First-principles data

With r2SCAN, we obtain for the calcium silver oxide CaAgO2 [C2/m] a density of states at the Fermi level of 0.025 per eV per atom.

With r²SCAN+U, we obtain for Mn7O12 [Im-3] a density of states at the Fermi level of 0.22 per eV per atom.

With r2SCAN, we obtain for the Sr-Zn compound SrZn11 [I4_1/amd] a density of states at the Fermi level of 0.16 per eV per atom.

Calculations on the Ti-Ag compound Ti2Ag [Cmcm] with r2SCAN yield a density of states at the Fermi level of 0.83 per eV per atom.

Calculations on the Sr-Mg-In compound Sr2Mg15In2 [R-3m] with r2SCAN yield a density of states at the Fermi level of 0.32 per eV per atom.

With r2SCAN, we obtain for the scandium zirconium rhodium germanide Sc2ZrRh5Ge2 [P4/mbm] a density of states at the Fermi level of 0.35 per eV per atom.

With r2SCAN, we obtain for the Rh-Zn-Al compound RhZn2Al6 [P-62m] a density of states at the Fermi level of 0.31 per eV per atom.

With r2SCAN, we obtain for As1 B1 Ta2 [P6_3/mmc] a density of states at the Fermi level of 0.20 per eV per atom.

Calculations on the Y-Sc-In compound YSc2In [Immm] with r2SCAN yield a density of states at the Fermi level of 0.92 per eV per atom.

With r2SCAN, we obtain for the lanthanum nickel palladium germanide La3Ni2Pd2Ge4 [Immm] a density of states at the Fermi level of 0.65 per eV per atom.

Calculations on the Ba-Ag-Au-Ga compound Ba2AgAu3Ga4 [P-4m2] with r2SCAN yield a density of states at the Fermi level of 0.56 per eV per atom.

Calculations on the strontium iron gold phosphide SrFeAuP [P4/nmm] with r2SCAN yield a density of states at the Fermi level of 0.33 per eV per atom.

Calculations on the Hf-Pt-Au compound HfPtAu [I4mm] with r2SCAN yield a density of states at the Fermi level of 0.31 per eV per atom.

With r2SCAN, we obtain for the strontium rhodium oxide Sr4Rh3O10 [I4/mmm] a density of states at the Fermi level of 0.56 per eV per atom.

Calculations on the Sr-Mg-In compound SrMg2In2 [I4/mmm] with r2SCAN yield a density of states at the Fermi level of 0.53 per eV per atom.

Calculations on the lutetium palladium arsenide LuPd5As [P4/mmm] with r2SCAN yield a density of states at the Fermi level of 0.24 per eV per atom.

Calculations on the Ca-Ni-Pd compound Ca3NiPd8 [R-3m] with r2SCAN yield a density of states at the Fermi level of 0.44 per eV per atom.

Calculations on SrPt5 [P6/mmm] with r2SCAN yield a density of states at the Fermi level of 0.50 per eV per atom.

With r²SCAN+rVV10, we obtain for the barium strontium antimonide BaSrSb [F-43m] a density of states at the Fermi level of 0.52 per eV per atom.

Calculations on Gd2Ni12P7 [P-6] with r2SCAN yield a density of states at the Fermi level of 0.47 per eV per atom.

Calculations on the chromium manganese copper nitride CrMn2CuN [P-4m2] with r2SCAN yield a density of states at the Fermi level of 0.34 per eV per atom.

Calculations on the Pt-Cu-Ag compound PtCu6Ag [P4/mmm] with r2SCAN yield a density of states at the Fermi level of 0.24 per eV per atom.

Calculations on the Ca-La-Au compound CaLaAu2 [Amm2] with r2SCAN yield a density of states at the Fermi level of 0.72 per eV per atom.

Calculations on As1 Se6 Ti2 [C2/m] with r²SCAN+rVV10 yield a density of states at the Fermi level of 0.28 per eV per atom.

With r2SCAN, we obtain for Th2Zn17-type Gd2Fe17 a density of states at the Fermi level of 0.47 per eV per atom.

With r2SCAN, we obtain for Ti4Pd2In5 [P2/m] a density of states at the Fermi level of 0.33 per eV per atom.

With r2SCAN, we obtain for the Ni-Cu compound Ni4Cu [Immm] a density of states at the Fermi level of 0.99 per eV per atom.

With r2SCAN, we obtain for the Hf-Au-Al compound Hf4AuAl3 [Pmm2] a density of states at the Fermi level of 0.67 per eV per atom.

With r2SCAN, we obtain for the Li-Ca-Yb-Pb compound Li3Ca2YbPb3 [P-6m2] a density of states at the Fermi level of 0.58 per eV per atom.

Calculations on the Ca-Pd-Zn compound Ca2Pd2Zn15 [R-3m] with r2SCAN yield a density of states at the Fermi level of 0.25 per eV per atom.

With r2SCAN, we obtain for the La-Au-Ga compound La3AuGa2 [P4/mmm] a density of states at the Fermi level of 0.96 per eV per atom.

With r2SCAN, we obtain for the manganese iron phosphide Mn3FeP2 [Pmc2_1] a density of states at the Fermi level of 0.40 per eV per atom.